At the PBEsol+D3 level, AlN [#225] ((110) biaxial strain, ε<sub>∥</sub> = -3%, ε<sub>⊥</sub> = 0) shows an energy relative to the unstrained cell of 35.70 meV/atom and a mean in-plane stress, positive in tension of -24.92 GPa. At the PBEsol level, Al<sub>7</sub>P<sub>2</sub>As<sub>3</sub>Sb<sub>2</sub> [#160] (biaxially strained by -1.5% in the (10-10) plane) shows an energy relative to the unstrained cell of 4.652 meV/atom and a mean in-plane stress, positive in tension of -2.113 GPa.